## interstitial N₂ in a-InGaZnO with In:Ga:Zn = 10:1:1, at a site beside a void where it rests at charge 0 as an N2 molecule, with N bonded to In at 2.61 Å, In at 2.63 Å, and N bonded to Zn at 2.23 Å, Fermi level at the conduction band minimum, against N2 gas
HSE06 results
remark: a learned potential made the glass; not checked against measurements; without dispersion; one site in one model
formation energy (charge 0): 1.55 eV

## Rh (Fm-3m), Hf migration by the vacancy mechanism, on Rh's site, paired with a vacancy of Rh
r²SCAN results
Bader charge of Hf (in the lowest state): 1.78 e
magnetic moment of Hf (in the lowest state): 0.0 μB
relaxation volume (in the lowest state): 0.6 Å³
shortest Hf-Rh distance (in the lowest state): 2.66 Å

## gaseous WEtCl5, name: pentachloro(ethyl)tungsten
ωB97M-V//ωB97X-D3(BJ) results
remark: not checked against measurements; far from the other functionals
adiabatic electron affinity: 3.97 eV
anion vertical detachment energy: 4.22 eV

## pair of neutral Ca and Ir atoms in vacuum, lowest electronic state identified
scalar-relativistic r2SCAN results
energy of the next electron configuration found above the lowest (0.3 Å apart): 0.17 eV
energy of the next electron configuration found above the lowest (0.35 Å apart): 0.51 eV
energy of the next electron configuration found above the lowest (0.4 Å apart): 0.60 eV
energy of the next electron configuration found above the lowest (0.45 Å apart): 0.84 eV
energy of the next electron configuration found above the lowest (0.5 Å apart): 0.50 eV
energy of the next electron configuration found above the lowest (0.6 Å apart): 0.43 eV